Calculated properties

HSE run on tetragonal Fr2LiNaSe2 (space group #115) finished: calculated band gap = 2.68 eV
optB88-vdW run on rhombohedral AgCo3In2Ni2 (space group #160), constrained to the Pd3Ni2AgIn2 lattice finished: net moment = 0.64 μB/atom
v2-sregTM run on cubic CoNiTaTi (space group #216) finished: density of states within about 0.2 eV of the Fermi level = 0.986 states/eV per atom, mean Fermi velocity = 2.710 10⁵ m/s, spin polarisation near the Fermi level = 31.30 %, largest spin moment on one atom = 1.281 μB
SevenNet-0 (machine-learned potential) run on cubic Al4CoIr7Mn4 (space group #215) (remark: without LO-TO splitting) finished: top optical phonon = 298 cm-1
EAM (force field) run on Ta3Mo4 (space group R3m) finished: bulk modulus = 233 GPa
GGA-PBEsol run on orthorhombic Co5Ru (space group #65) finished: volume = 10.7 Å³/atom
HSE run on LaAsO4 (space group I41/amd), on the lattice of LaVO4 finished: calculated smallest direct gap = 6.090 eV, shear modulus (Hill average) = 38.64 GPa, Young's modulus (Hill average) = 103.3 GPa, elastic constant C11 = 177.4 GPa, elastic constant C12 = 26.16 GPa, elastic constant C13 = 78.50 GPa
GGA-PBEsol run on orthorhombic Cu3MnNiPd4 (space group #42), P = 2 GPa finished: longest distance from Pd to its first shell of neighbours = 2.778 Å, change in volume = -1.058 %
PET-MAD-S 1.6 (machine-learned potential) run on rhombohedral Al3As5In4Sb2 (space group #160) finished: energy of formation = -0.37 eV/atom
GLLB-SC run on trigonal GaInP2 (space group #156), +1.5% biaxial strain parallel to (0001) finished: hole mass (harmonic mean over directions) = 0.265 m_e
r²SCAN run on orthorhombic CdGa2La3Rh2 (space group #38) finished: energy of formation = -0.67 eV/atom
MACE-MPA-0 (machine-learned potential) run on Cd5MgS3Te3 (space group Cm) finished: volume = 30.7 Å³/atom
r²SCAN run on orthorhombic La3Mg2O8Y (space group #38) finished: density = 6.157 g/cm³, mean distance to the nearest neighbour = 2.098 Å, lattice constant a = 5.462 Å, lattice constant b = 5.459 Å, lattice constant c = 12.34 Å, mean distance from the Y site to its 5 nearest neighbours = 2.424 Å
r2SCAN-L run on tetragonal Al4CuIr5 (space group #123) finished: density of states within about 0.2 eV of the Fermi level = 0.259 states/eV per atom
HSE run on monoclinic HfPt2S8Sn (space group #12) (remark: doubtful: it includes the strain energy of another functional's geometry) finished: energy relative to the C2/m order with 67% unlike pairs = 2.748 meV/atom
r²SCAN run on orthorhombic N2Ti (space group #58) finished: volume = 9.6 Å³/atom
MACE-MPA-0 (machine-learned potential) run on trigonal AlAs3Ga5Sb3 (space group #156) finished: bulk modulus = 52 GPa
r²SCAN run on RhSn2 (space group Fm-3m) finished: density of states within about 0.2 eV of the Fermi level = 0.372 states/eV per atom, mean Fermi velocity = 8.635 10⁵ m/s, shear modulus (Hill average) = 34.12 GPa, Young's modulus (Hill average) = 93.06 GPa, elastic constant C11 = 163.3 GPa, elastic constant C12 = 89.00 GPa
r²SCAN run on hexagonal FePbTi (space group #194) (remark: not the ground state; doubtful) finished: largest spin moment on one atom = 2.436 μB
HSE run on tetragonal Ag3Al3Co2 (space group #123), P = 2.5 GPa finished: calculated band gap = 0.00 eV
r²SCAN run on monoclinic Ba4MgSi4Sr3 (space group #6) finished: volume = 34.1 Å³/atom
LDA run on cubic antiperovskite Ca3GeO finished: energy of formation = -1.80 eV/atom
PET-OMat-S (machine-learned potential) run on trigonal AsGa4N2P (space group #156), ordered P3m1 structure with 20% unlike-atom pairs finished: energy of formation = -0.16 eV/atom
GGA-PBEsol run on tetragonal GaGeLiO4 (space group #82) finished: bulk modulus = 59 GPa
rev-vdW-DF2 run on monoclinic S8Sn2TaZr (space group #10), -1.2% biaxial strain parallel to (100) finished: density of states within about 0.4 eV of the Fermi level = 0.224 states/eV per atom, energy relative to the unstrained cell = 1.836 meV/atom, mean in-plane stress, positive in tension = -1.014 GPa
r²SCAN run on hexagonal AlMnPt (space group #194) finished: transverse speed of sound in a polycrystal = 2.361 km/s, elastic Debye temperature = 320.7 K
r²SCAN run on rhombohedral Fe6IrSi (space group #166) finished: density = 9.520 g/cm³, mean distance to the nearest neighbour = 2.464 Å, lattice constant a = 4.080 Å, lattice constant c = 20.16 Å, mean distance from the Si site to its 8 nearest neighbours = 2.492 Å
LDA run on monoclinic Ni4Pt3Sn (space group #12) finished: density of states within about 0.2 eV of the Fermi level = 1.379 states/eV per atom
SG4 run on orthorhombic CaCu2O3 (space group #59) finished: density of states within about 0.4 eV of the Fermi level = 0.288 states/eV per atom
r2SCAN+D3(BJ) run on triclinic Ge2H7N3O2 (space group #2) finished: energy of formation = -0.11 eV/atom
rVV10 run on triclinic C6H14P4O4Te2 (space group #2) finished: energy of formation = -0.15 eV/atom
r²SCAN run on SnGeC4 (space group Cm) finished: mean distance from the C site to its 4 nearest neighbours = 1.802 Å